According to DFT (PBE), Cu$_2$InAlS$_4$ (P$\bar{3}$m1, no. 164) (remark: without LO-TO splitting) has a highest phonon wavenumber at q = 0 (without LO–TO splitting) of 438 cm-1.

At the DFT (PBEsol) level, Si2N2O (Cmc21) shows a calculated E$_g$ of 4.91 eV.

At the DFT (LDA) level, As2Te2S (R3m) (remark: doubtful: it includes the strain energy of another functional's geometry) shows a formation energy of -0.05 eV atom⁻¹.

According to PBE+U, BaEu2Ir4Ge16 (I4/mmm) has a formation energy of -0.36 eV atom⁻¹.